Calculated properties

## clean α-Al2O3(1-102), surface Al atom (bonded to 5 O, and to O of the adsorbate; 0.3 Å below the adsorbate-free surface's top heavy atom; one of 2 alike) beside intact adsorbed acetylacetone (enol), coverage 0.82 per nm²
r²SCAN+rVV10 results
remark: at best metastable, as a reacted form is lower
shortest bond length Al-O: 1.78 Å
longest bond length Al-O: 2.05 Å
bond length Al-O (to the adsorbate): 1.90 Å

## GaN (gallium nitride), gallium vacancy neighboring a tin-on-gallium substitution, charge +1, spin 3/2, about Cs symmetry, nucleus: Ga with 4 N at 1.93 to 1.94 Å, 1.94 Å from the atom with the most spin, mean of 2 alike
HSE06 results
remark: the ground state is unsure
quadrupole coupling eQVzz/h of ⁶⁹Ga: 9.85 MHz
field-gradient asymmetry η: 0.19
net spin on the atom (in its Voronoi cell): -0.001 electrons
net s spin on the atom (in its PAW sphere): -0.006 electrons
net p spin on the atom (in its PAW sphere): -0.010 electrons
net d spin on the atom (in its PAW sphere): 0.010 electrons

## 4H-silicon carbide, oxygen interstitial neighboring antisite silicon on the carbon sublattice, on the hexagonal site of C, net spin 1 μB at charge -1 and 0 μB at charge -2
r2SCAN results
remark: one charge is never the lowest (negative U)
mass-weighted displacement ΔQ between the charge states (-1/-2): 1.91 amu^½ Å
largest displacement of an atom between the charge states (-1/-2): 0.24 Å

## one-electron reductive loss of 3 H2O from aqueous [Cu(H2PO4)2(H2O)4] giving [Cu(H2PO4)2(H2O)]⁻, ligand, in any protonation state: phosphate
r²SCAN-D4/SMD//B3LYP-D4 with no outer waters and a literature proton hydration energy results
remark: the same calculation in ωB97M-V/SMD missed its lab check; the method's mean absolute error on like measurements is 0.26 V
standard reduction potential vs SHE: 0.03 V